{"formula": "BiSbSeTe2", "case": "neutral Bi vacancy (next to 4 Se and 2 Te) in a sheet, 20-atom cell, from the pure elements", "xc": "LDA", "remark": "doubtful: it includes the strain energy of another functional's geometry", "ΔEf [eV]": 3.06}
{"formula": "ordered W0.5Mo0.5Se2", "sg": "P-6m2, No. 187", "case": "neutral vacant selenium site (next to 3 Mo), 24-atom cell, from the pure elements", "xc": "MACE-MPA-0 (machine-learned potential)", "remark": "doubtful: it includes the strain energy of another functional's geometry", "ΔEf [eV]": 2.39}
{"formula": "Zn4GeSiO8", "sg": "I-4", "case": "neutral O vacancy (next to 1 Si), 28-atom cell, from the pure elements", "xc": "LAK", "remark": "doubtful: it includes the strain energy of another functional's geometry", "ΔEf [eV]": 5.45}
{"formula": "TiSiC2", "sg": "P3m1, No. 156", "case": "neutral vacant carbon site (site 6 of 8), 48-atom cell, from the pure elements", "xc": "PBE", "ΔEf [eV]": 1.10}
{"formula": "ordered WS1.25Se0.75", "sg": "P1, No. 1", "case": "neutral antisite sulfur on the selenium sublattice (site 3 of 3), 24-atom cell, from the pure elements", "xc": "SevenNet-0+D3(BJ) (machine-learned potential)", "ΔEf [eV]": -0.56}
{"formula": "PtCs2Cl3F3", "sg": "Fmm2, No. 42", "case": "neutral antisite chlorine on the platinum sublattice, 36-atom cell, from the pure elements", "xc": "PBEsol", "remark": "doubtful: the cell's symmetry or starting geometry may have kept it from a lower structure", "ΔEf [eV]": 4.86}
{"formula": "Ti2Hf2C3N", "sg": "R3m, No. 160", "case": "neutral antisite carbon on the nitrogen sublattice, 32-atom cell, from the pure elements", "xc": "PBE", "remark": "doubtful: it includes the strain energy of another functional's geometry", "ΔEf [eV]": 1.94}
{"formula": "Ta3TiC4", "sg": "Cmmm", "case": "neutral Ti-on-Ta antisite (site 2 of 2), 32-atom cell, from the pure elements", "xc": "PET-MAD-S 1.6 (machine-learned potential)", "ΔEf [eV]": -0.89}
{"formula": "NbAlPb2O6", "sg": "Pm, No. 6", "case": "neutral vacant lead site, 30-atom cell, from the pure elements", "xc": "PBEsol", "ΔEf [eV]": 3.94}
{"formula": "TiSnS4", "sg": "P-3m1", "case": "neutral Sn vacancy, 24-atom cell, from the pure elements", "xc": "PBE+D3(BJ)", "ΔEf [eV]": 3.40}
{"formula": "α-TiBr3", "case": "neutral oxygen in an interstitial position, 32-atom cell, Ti-rich", "xc": "PBE+D3(BJ)", "ΔEf [eV]": -1.91}
{"formula": "3C-GaP", "case": "neutral vacant gallium site, 32-atom cell, P-rich", "xc": "PBE+D3(BJ)", "ΔEf [eV]": 3.72}